First-principles data

Task: estimate the MS1 result for the V_C^× defect (site 2 of 3) in Hf3Ta2C5 (C2/m) (30-atom supercell, referenced to the pure elements) (remark: doubtful: it includes the strain energy of another functional's geometry).
Answer: ΔEf 0.6 eV

Q: What does GGA-PBEsol give for the V_Nb^× defect in Nb6NiAu (Pm-3) (32-atom supercell, referenced to the pure elements)?
A: The ΔEf is 2.3 eV.

Q: What does PET-OMat-S (machine-learned potential) give for a neutral Rb vacancy in CsRbSn2O3 (R-3m) (28-atom cell, from the pure elements)?
A: The ΔEf is 2.0 eV.

Q: What does r²SCAN+SOC give for a neutral vanadium antisite on the hafnium site (site 2 of 2) in Hf4VC5 (R-3m) (30-atom supercell, referenced to the pure elements) (remark: doubtful: it includes the strain energy of another functional's geometry)?
A: The ΔEf is 1.8 eV.

Task: estimate the SevenNet-l3i5+D3(BJ) (machine-learned potential) result for the N_Br^× defect in Ba2CN2BrI (Cm) (28-atom supercell, referenced to the pure elements).
Answer: ΔEf 6.3 eV

Task: estimate the MACE-MPA-0 (machine-learned potential) result for the Vac_Ni^× defect in V2CoNiSi2 (R-3m) (24-atom supercell, referenced to the pure elements) (remark: doubtful: it relaxed to a cell whose proportions differ from the given one's by over 8%).
Answer: ΔEf 0.2 eV

Q: What does PET-MAD-S 1.6 (machine-learned potential) give for a neutral Zr vacancy (next to 3 C and 3 N) in Hf2Zr3C2N3 (Cm) (30-atom cell, from the pure elements)?
A: The ΔEf is 5.4 eV.

Task: estimate the vdW-DF-C09 result for the V_Mn^× defect in CrMn2C (Cmcm) (24-atom supercell, referenced to the pure elements) (remark: doubtful: it includes the strain energy of another functional's geometry).
Answer: ΔEf 2.4 eV

Q: What does optB88-vdW give for a neutral Hf-on-Ti antisite in HfTiS2Se2 (C2/m) (36-atom cell, from the pure elements) (remark: doubtful: it includes the strain energy of another functional's geometry)?
A: The ΔEf is -0.7 eV.

Task: estimate the GGA-PBEsol result for the V_Ga^× defect in TiGaF5 (C2/c) (28-atom supercell, referenced to the pure elements) (remark: doubtful).
Answer: ΔEf 0.9 eV

Q: What does r²SCAN give for the V_Cr^× defect in MgCr2Te4 (Fd-3m) (28-atom supercell, referenced to the pure elements)?
A: The ΔEf is 3.1 eV.

Task: estimate the r²SCAN+rVV10 result for the K_i^× defect in KAgZrF6 (P312) (27-atom supercell, referenced to the pure elements) (remark: doubtful: it includes the strain energy of another functional's geometry).
Answer: ΔEf -2.3 eV

Task: estimate the PET-OMat-S+D3(BJ) (machine-learned potential) result for the V_S^× defect (3-fold site) in Cs2CaCd2S4 (C2/m) (36-atom supercell, referenced to the pure elements).
Answer: ΔEf 2.5 eV

Q: What does WC give for the V_La^× defect (site 2 of 2) in La2GeMoO8 (I-4) (24-atom supercell, referenced to the pure elements) (remark: doubtful: it includes the strain energy of another functional's geometry)?
A: The ΔEf is 13.7 eV.

Q: What does PBEsol+D3(BJ) give for the S_i^× defect in SrLaAgS2Te (Cmcm) (36-atom supercell, referenced to the pure elements) (remark: doubtful: it includes the strain energy of another functional's geometry)?
A: The ΔEf is -0.3 eV.

Task: estimate the DFT-LDA result for the V_Ga^× defect (site 3 of 5) in Ga7AlP8 (Pm) (32-atom supercell, referenced to the pure elements) (remark: doubtful: it includes the strain energy of another functional's geometry).
Answer: ΔEf 4.7 eV